Q: What does PET-MAD-S 1.6 (machine-learned potential) give for Y₂Ag₃ in I4/mmm?
A: The highest zone-centre vibration of the computed cell is 159.9 cm⁻¹.

Task: estimate the CHGNet 0.3.0 (machine-learned potential) result for MgCd5S6 in Cm.
Answer: highest zone-centre vibration of the computed cell 278.8 cm⁻¹ and energy of mixing from CdS and MgS in the F-43m structure 4.042 meV/atom

Q: What does HSE06 give for KNaZr₂O₆ in Cm?
A: The highest zone-centre vibration of the computed cell is 1008 cm⁻¹.

Task: estimate the PET-OMat-S (machine-learned potential) result for ScAl in P2₁/m.
Answer: highest zone-centre vibration of the computed cell 333.1 cm⁻¹

Q: What does PBEsol give for tetragonal LaVO4 in I41/amd?
A: The highest zone-centre vibration of the computed cell is 868.3 cm⁻¹.

Q: What does HSE06 give for Zn₆S₅O in Pm?
A: The highest zone-centre vibration of the computed cell is 457.0 cm⁻¹ and the energy of mixing from ZnO and ZnS in the R3m structure is 63.87 meV/atom.

Task: estimate the PET-OMAD-S (machine-learned potential) result for Nb₃Ru in P4/mmm.
Answer: highest zone-centre vibration of the computed cell 231.5 cm⁻¹

Q: What does r2SCAN give for KRbNaInF6 in F-43m?
A: The highest zone-centre vibration of the computed cell is 524.5 cm⁻¹.

Task: estimate the r2SCAN result for Hg₄Se₃S in Amm2.
Answer: highest zone-centre vibration of the computed cell 233.6 cm⁻¹ and energy of mixing from HgS and HgSe in the P42/mnm structure 4.052 meV/atom

Task: estimate the r2SCAN result for Zr₃TiN₄O₂ in Cm.
Answer: highest zone-centre vibration of the computed cell 693.4 cm⁻¹

Q: What does r2SCAN+D3(BJ)-ATM give for LiAgTa₂O₆ in R3?
A: The highest zone-centre vibration of the computed cell is 924.6 cm⁻¹ and the energy of mixing from LiTaO3 and AgTaO3 in the R3c structure is 28.04 meV/atom.

Q: What does HSE06 give for InAl₃AsPSb₂ in Cm?
A: The highest zone-centre vibration of the computed cell is 381.5 cm⁻¹ and the energy of mixing from InAl3As2Sb2 and InAl3P2Sb2 in the Cm structure is 6.386 meV/atom.

Task: estimate the r2SCAN result for LiCoO2 in Pmmn.
Answer: highest zone-centre vibration of the computed cell 654.4 cm⁻¹

Task: estimate the PBEsol result for BiSbF₆ in Amm2.
Answer: highest zone-centre vibration of the computed cell 419.9 cm⁻¹

Q: What does PBEsol give for BaGeO₃ in P2₁2₁2₁?
A: The highest zone-centre vibration of the computed cell is 776.9 cm⁻¹.

Task: estimate the rVV10 result for CdGeI₄ in P2/m.
Answer: highest zone-centre vibration of the computed cell 153.1 cm⁻¹ and energy of mixing from GeI2 and CdI2 in the R-3m structure 3.857 meV/atom